Q: What does SOGGA11 give for substitutional K on the La site in CaLaSe₂ (P4/mmm, tetragonal) (K doping level: 6.25%)?
A: The electronic density of states near the Fermi level (within about 0.4 eV) is 0.346 states/eV per atom.

Q: What does DFT-PBEsol give for Sr2Ni3 (P-3m1)?
A: The electronic density of states near the Fermi level (within about 0.2 eV) is 0.865 states/eV per atom.

Task: estimate the DFT-PBEsol result for substitutional Cu on the Ag site in AuAgF₆ (P312, trigonal) (1 out of 6).
Answer: substitution energy -0.71 eV

Task: estimate the PET-OMat-S (machine-learned potential) result for W substituting for Cr in C11b Cr2Al (I4/mmm) (1 in 18).
Answer: substitution energy 0.55 eV

Q: What does DFT-r2SCAN give for the (110) surface of Sc2RuCo (Fm-3m) (4.4 Å film)?
A: The specific surface energy is 1.79 J/m^2.

Q: What does DFT-r2SCAN give for a neutral Sb vacancy in Rh4Sn3Sb (Pm) (32-atom cell, from the pure elements)?
A: The energy of formation is 3.68 eV.

Task: estimate the TM result for HgZnS₂(100) surface (Pna2₁, orthorhombic) (film 10.2 angstroms in thickness).
Answer: E_vac − E_CBM 4.46 eV

Q: What does DFT-r2SCAN give for the (010) surface of Mg3SSe2 (Cc) (12.4 Å film)?
A: The E_vac − E_CBM is 2.94 eV.